{"compound": "Ga2 Pd8 Zr1", "space_group": "C2/m, monoclinic", "method": "DFT-r2SCAN", "imaginary dielectric function ε_2 (interband only) at 0.5 eV": 87, "imaginary dielectric function ε_2 (interband only) at 0.75 eV": 54, "imaginary dielectric function ε_2 (interband only) at 1 eV": 41, "imaginary dielectric function ε_2 (interband only) at 1.25 eV": 30, "imaginary dielectric function ε_2 (interband only) at 1.5 eV": 23, "imaginary dielectric function ε_2 (interband only) at 2 eV": 21}
{"compound": "O6 Sb1 Sr2 Tl1", "space_group": "P2₁/c, monoclinic", "method": "DFT-r2SCAN", "mean Bader charge on thallium atoms [e]": 1.64, "mean Bader charge on strontium atoms [e]": 1.63, "mean Bader charge on antimony atoms [e]": 3.02, "mean Bader charge on oxygen atoms [e]": -1.32}